First-principles data

formula, space group, system, functional, remark, result
In3AlAs4, "P-43m, #215", "Sr-on-Al substitution, alloy with ordered site occupancies", DD-RSH-CAM, this method missed its lab check on levels, "zero-phonon line for electron capture in charge state 0 0.79 eV; reorganization energy for electron capture by the q = 0 defect 0.12 eV; avg. phonon energy (e⁻ capture at q = 0) 20 meV; lower bound on the Huang–Rhys factor S for electron capture in charge state 0 6.2; classical electron capture barrier ΔE_b (initial charge 0) 0.89 eV; E_em (radiative e⁻ capture, initial charge 0) 0.67 eV"
CuAu-ordered GaAlAs2, "P-4m2, #115", "Pd-on-Ga substitution, alloy with ordered site occupancies", HSE, -, "zero-phonon line for electron capture in charge state 0 1.18 eV; reorganization energy for electron capture by the q = 0 defect 0.13 eV; avg. phonon energy (e⁻ capture at q = 0) 30 meV; lower bound on the Huang–Rhys factor S for electron capture in charge state 0 4.2; classical electron capture barrier ΔE_b (initial charge 0) 2.19 eV; E_em (radiative e⁻ capture, initial charge 0) 1.05 eV"
ferroelectric lithium tantalate, "R3c, #161", Pd-on-Li substitution, HSE, a charge may not be stable, "zero-phonon line for electron capture in charge state +2 3.08 eV; reorganization energy for electron capture by the q = +2 defect 1.46 eV; avg. phonon energy (e⁻ capture at q = +2) 70 meV; lower bound on the Huang–Rhys factor S for electron capture in charge state +2 21.0; classical electron capture barrier ΔE_b (initial charge +2) 0.45 eV; E_em (radiative e⁻ capture, initial charge +2) 1.63 eV"
Al2SbAs, "P-4m2, #115", "Pd-on-Al substitution, alloy with ordered site occupancies", r²SCAN+rVV10 with HSE06 band edges, -, "E_ZPL (hole capture, initial charge -1) 0.86 eV; lattice reorganization energy λ (h⁺ capture, initial q = -1) 0.17 eV; average phonon energy for hole capture in charge state -1 22 meV; lower bound on the Huang–Rhys factor S for hole capture in charge state -1 7.4; classical NMP hole-capture barrier (initial charge state -1) 0.72 eV; emission FWHM at 300 K for hole capture in charge state -1 0.23 eV"
InAlP2, "P-4m2, #115", Zr-on-Al substitution, DD-RSH-CAM, this method missed its lab check on levels, "E_ZPL (hole capture, initial charge 0) 1.54 eV; lattice reorganization energy λ (h⁺ capture, initial q = 0) 0.14 eV; average phonon energy for hole capture in charge state 0 38 meV; lower bound on the Huang–Rhys factor S for hole capture in charge state 0 3.8; classical NMP hole-capture barrier (initial charge state 0) 3.39 eV; PL peak position for radiative hole capture by the 0 charge state 1.40 eV"
tetragonal lead titanate, "P4mm, #99", Ir-on-Ti substitution, HSE, -, "zero-phonon line for electron capture in charge state 0 1.74 eV; reorganization energy for electron capture by the q = 0 defect 0.82 eV; avg. phonon energy (e⁻ capture at q = 0) 71 meV; classical electron capture barrier ΔE_b (initial charge 0) 0.26 eV; E_em (radiative e⁻ capture, initial charge 0) 0.92 eV; photoluminescence linewidth at 300 K for recombination of a conduction-band electron with the defect in charge state 0 0.60 eV"
MgZnO2, "Pmc21, #26", "Nb-on-Zn substitution, alloy with ordered site occupancies", HSE, -, "E_ZPL (hole capture, initial charge +2) 2.23 eV; lattice reorganization energy λ (h⁺ capture, initial q = +2) 1.27 eV; average phonon energy for hole capture in charge state +2 75 meV; lower bound on the Huang–Rhys factor S for hole capture in charge state +2 17.1; classical NMP hole-capture barrier (initial charge state +2) 0.18 eV; PL peak position for radiative hole capture by the +2 charge state 0.96 eV"
InAl3As4, "P-43m, #215", "Re-on-In substitution, alloy with ordered site occupancies", DD-RSH-CAM, -, "zero-phonon line for electron capture in charge state +1 1.54 eV; reorganization energy for electron capture by the q = +1 defect 0.09 eV; E_em (radiative e⁻ capture, initial charge +1) 1.45 eV; photoluminescence linewidth at 300 K for recombination of a conduction-band electron with the defect in charge state +1 0.16 eV"
monoclinic As2Se3, P21/c, "I on Se's site, on the 4e site with 2 As neighbours at a mean 2.43 Å", HSE, a charge may not be stable; this method missed its lab check on levels, "E_ZPL (hole capture, initial charge 0) 1.16 eV; lattice reorganization energy λ (h⁺ capture, initial q = 0) 0.46 eV; average phonon energy for hole capture in charge state 0 11 meV; lower bound on the Huang–Rhys factor S for hole capture in charge state 0 40.8; classical NMP hole-capture barrier (initial charge state 0) 0.27 eV; PL peak position for radiative hole capture by the 0 charge state 0.71 eV"
PZT 50/50, "R3m, #160", Pd-on-Zr substitution, DD-RSH-CAM, -, "E_ZPL (hole capture, initial charge -3) 2.54 eV; lattice reorganization energy λ (h⁺ capture, initial q = -3) 2.05 eV; average phonon energy for hole capture in charge state -3 24 meV; classical NMP hole-capture barrier (initial charge state -3) 0.03 eV"
cristobalite-like germanium diselenide, "I-42d, #122", Pt-on-Ge substitution, DD-RSH-CAM, a lower state may be missing, "zero-phonon line for electron capture in charge state 0 1.72 eV; reorganization energy for electron capture by the q = 0 defect 0.28 eV; avg. phonon energy (e⁻ capture at q = 0) 24 meV; lower bound on the Huang–Rhys factor S for electron capture in charge state 0 11.8; classical electron capture barrier ΔE_b (initial charge 0) 1.85 eV; E_em (radiative e⁻ capture, initial charge 0) 1.44 eV"
InAl3P4, P-43m, "interstitial N, an ordered alloy", HSE, a lower state may be missing; this method missed its lab check on levels, "E_ZPL (hole capture, initial charge -1) 1.34 eV; lattice reorganization energy λ (h⁺ capture, initial q = -1) 0.58 eV; average phonon energy for hole capture in charge state -1 50 meV; lower bound on the Huang–Rhys factor S for hole capture in charge state -1 11.6; classical NMP hole-capture barrier (initial charge state -1) 0.25 eV; PL peak position for radiative hole capture by the -1 charge state 0.76 eV"
γ-indium monoselenide, "R3m, #160", Cr in an interstitial position, r²SCAN+rVV10 with HSE06 band edges, a lower state may be missing; a charge may not be stable, zero-phonon line for electron capture in charge state +2 0.93 eV; reorganization energy for electron capture by the q = +2 defect 0.13 eV; avg. phonon energy (e⁻ capture at q = +2) 18 meV; lower bound on the Huang–Rhys factor S for electron capture in charge state +2 7.2; classical electron capture barrier ΔE_b (initial charge +2) 1.26 eV; photoluminescence linewidth at 300 K for recombination of a conduction-band electron with the defect in charge state +2 0.19 eV
YAl3N4, "Cm, #8", "Cd-on-Al substitution, ordered-alloy cell, site 2a, N coordination number 4, mean interatomic distance to these N atoms 1.96 Å", DD-RSH-CAM, a lower state may be missing; this method missed its lab check on levels, "zero-phonon line for electron capture in charge state 0 3.12 eV; reorganization energy for electron capture by the q = 0 defect 0.67 eV; avg. phonon energy (e⁻ capture at q = 0) 66 meV; lower bound on the Huang–Rhys factor S for electron capture in charge state 0 10.2; classical electron capture barrier ΔE_b (initial charge 0) 2.24 eV; E_em (radiative e⁻ capture, initial charge 0) 2.45 eV"
cubic boron nitride, -, vanadium-on-B substitution, r²SCAN with HSE06 band edges, this method missed its lab check on levels, zero-phonon line for electron capture in charge state +1 3.54 eV; reorganization energy for electron capture by the q = +1 defect 0.51 eV; avg. phonon energy (e⁻ capture at q = +1) 129 meV; lower bound on the Huang–Rhys factor S for electron capture in charge state +1 3.9; classical electron capture barrier ΔE_b (initial charge +1) 4.55 eV; photoluminescence linewidth at 300 K for recombination of a conduction-band electron with the defect in charge state +1 0.61 eV
zinc-blende ZnS, "F-43m, #216", Bi-on-Zn substitution, r²SCAN with HSE06 band edges, -, "E_ZPL (hole capture, initial charge 0) 2.46 eV; lattice reorganization energy λ (h⁺ capture, initial q = 0) 0.66 eV; average phonon energy for hole capture in charge state 0 22 meV; lower bound on the Huang–Rhys factor S for hole capture in charge state 0 30.1; classical NMP hole-capture barrier (initial charge state 0) 1.23 eV; emission FWHM at 300 K for hole capture in charge state 0 0.45 eV"